Compound; Symmetry; Case; Method; Remark; Defect formation energy with E_F halfway between the VBM and CBM [eV]
MgTe2O5; Pbcn; interstitial O, in the growth that favours it most; r2SCAN with HSE06 band edges; further charges may be stable; 1.28
BaCu2SnS4; P3121; K on Ba's site, in the growth that favours it most; r2SCAN with HSE06 band edges; -; 0.15
ordered BeTe0.6Se0.4; I-4m2, #119; V_Se, defect formation energy minimized over growth conditions; r2SCAN with HSE06 band edges; -; 3.36
C11H16Cl3N5Pd; P-1, #2; V_Cl, chemical potentials from equilibrium with the compound's decomposition products, position 2i, (x, y, z) = (0.33, 0.46, 0.28); r2SCAN+rVV10 with HSE06 band edges; -; 0.92
InAsSe3; Cmc2_1, #36; As_In, defect formation energy minimized over growth conditions; r2SCAN+rVV10 with HSE06 band edges; further charges may be stable; 0.26
antifluorite sodium sulfide; Fm-3m, #225; V_Na, defect formation energy minimized over growth conditions; r2SCAN with HSE06 band edges; further charges may be stable; 0.61
chalcopyrite copper indium sulfide; -; F_S, defect formation energy minimized over growth conditions; r2SCAN with HSE06 band edges; further charges may be stable; 0.87
Ruddlesden-Popper barium orthostannate; -; V_Ba, defect formation energy minimized over growth conditions; r2SCAN with HSE06 band edges; -; 1.80
GaCdAsS; R3m, #160; V_S, defect formation energy minimized over growth conditions; r2SCAN with HSE06 band edges; -; 1.08
Sr6YAlB6O18; R-3, #148; Co_Y, defect formation energy minimized over growth conditions; r2SCAN with HSE06 band edges; further charges may be stable; -0.35
Ag2GeS3; Cmc21; V on Ge's site, in the growth that favours it most; r2SCAN with HSE06 band edges; -; 0.34
WCoLa3O6S3; P6_3/m, #176; V_W, defect formation energy minimized over growth conditions; r2SCAN with HSE06 band edges; -; 6.68
Sr3BO3P; P6_3/mmc, #194; Be_B, defect formation energy minimized over growth conditions; r2SCAN with HSE06 band edges; further charges may be stable; 0.52
NiBaO2; Cmcm, #63; V_O, defect formation energy minimized over growth conditions; r2SCAN with HSE06 band edges; -; 1.20
Mg2BO3F; Pnma, #62; H_i, defect formation energy minimized over growth conditions; r2SCAN with HSE06 band edges; -; 1.09
CuHg2AlSe4; I-4; Cu on Al's site, in the growth that favours it most; r2SCAN+rVV10 with HSE06 band edges; further charges may be stable; 0.43
Mg2ZnO3; Cmc21; Li on Zn's site, in the growth that favours it most; r2SCAN with HSE06 band edges; further charges may be stable; 0.90
orthorhombic Y2W3O12; Pbcn; Mg on Y's site, in the growth that favours it most; r2SCAN with HSE06 band edges; further charges may be stable; 1.22
La5O2NS4; C2/m; Pm on La's site, site 4i at 0.08 0 0.59, in the growth that favours it most; r2SCAN with HSE06 band edges; -; 0.00
normal spinel magnesium indium sulfide; -; F_S, defect formation energy minimized over growth conditions; r2SCAN with HSE06 band edges; further charges may be stable; 0.76
MoLa6O12; R-3, #148; F_O, 18f site at (0.04, 0.18, 0.89), most favorable growth conditions for the defect; r2SCAN with HSE06 band edges; further charges may be stable; -0.62
InZn3CuS5; P1, #1; V_In, 1a site (0.5, 0.06, 0.8), most favorable growth conditions for the defect; r2SCAN with HSE06 band edges; further charges may be stable; 1.76
AlTlSiO4; Pnma, #62; H_i, defect formation energy minimized over growth conditions; r2SCAN with HSE06 band edges; -; 0.19
kesterite SnBeCu2Se4; -; Sn_Cu, Wyckoff 2c, x = 0, y = 0.5, z = 0.25, in the chemical potential limit that most favors the defect; r2SCAN with HSE06 band edges; further charges may be stable; 2.02